First-principles data

formula, symmetry, functional, remark, formation energy from the elements [eV per atom]
CaInGe (calcium indium germanide), P3m1, r2SCAN, -, -0.48
intermetallic Hf5Au, P4/mmm, optB88-vdW, doubtful: it includes the strain energy of another functional's geometry, -0.18
InMnP, P4/nmm, HSE06, -, 0.47
intermetallic ZrIr2In, I4/mmm, PBEsol, -, -0.62